Computed values

Formula	Symmetry	Theory	Remark	Result
Pnma NdRhO3(001) on P-4m2 HgCdTe2(100) [zincblende (110)]	-	r2SCAN+rVV10	-	work of interfacial separation 0.817 J m⁻²; minimum interfacial distance 2.17 Å; interfacial dipole -0.141 eV
cubic TiN (100)/tetragonal ThOTe (001)	-	r2SCAN+rVV10	this method failed a lab check: work of separation	work of interfacial separation 0.771 J m⁻²
tetragonal Pb2ZrTiO6 (110) [perovskite (100)] with a tetragonal TiAl (110) overlayer	-	r2SCAN+rVV10 with HSE06 band edges	this method failed a lab check: a barrier's change between two metals on one substrate	E_F − E_v at the interface 3.21 eV
orthorhombic SrSi6N8 (100)/cubic Li2Te (110) heterojunction, fit 2	-	r2SCAN+rVV10 with HSE06 band edges	-	VBO (film relative to the substrate) -2.32 eV; CBO (film relative to the substrate) -0.796 eV
HfSe2 on MoTeS	-	HSE06 with r2SCAN's spin-orbit shift	-	theoretical bandgap of the bottom layer 1.49 eV; theoretical bandgap of the top layer 1.13 eV
Ni2Rh	Cmcm	DFT (r2SCAN)	-	K_0 228 GPa
cubic C (111)/orthorhombic P (010), fit 2	-	r2SCAN+rVV10	-	minimum interfacial distance 1.87 Å
Zn0.625Cd0.375S0.5625Se0.4375/Al0.3125Ga0.6875As0.6875P0.3125, pseudomorphic on GaAs(110)	-	HSE06+SOC	this method failed a lab check: barrier for electrons	CBO (second layer relative to the first layer) 0.575 eV
I4/mmm WSi2(101) on Ibam SiSe2(110)	-	r2SCAN+rVV10	-	minimum interfacial distance 2.59 Å; interfacial dipole 1.24 eV
MgNbRu2	P4/mmm	DFT (r2SCAN)	-	K_0 176 GPa
Pnma GeSe(100) on Fm-3m BaSe(100)	-	r2SCAN+rVV10 with HSE06 band edges	-	VBO (film relative to the substrate) 0.611 eV; CBO (film relative to the substrate) -0.725 eV
tetragonal CaO2 (001)/zinc-blende AgI (100)	-	r2SCAN+rVV10	-	work of interfacial separation 0.309 J m⁻²; minimum interfacial distance 2.85 Å; interfacial dipole -0.258 eV